Calculated properties

WZnAl2 [Fmmm]
functional: vdW-DF3-opt2
N(E) within ~0.4 eV of E$_F$: 0.106 states/eV per atom

HfSi$_3$C$_4$ [Amm2, no. 38]
functional: GFN1-xTB (tight binding)
Debye temperature from elastic wave velocities: 547.8 K

LaAg$_2$Ga$_2$ [I4/mmm, no. 139]
functional: SevenNet-l3i5 (machine-learned potential)
remark: doubtful: it relaxed to a cell whose proportions differ from the given one's by over 8%
formation energy from the elements: -0.5 eV atom⁻¹

Fe$_3$PdC [Pm$\bar{3}$m, no. 221]
functional: SCAN
formation energy from the elements: 0.0 eV atom⁻¹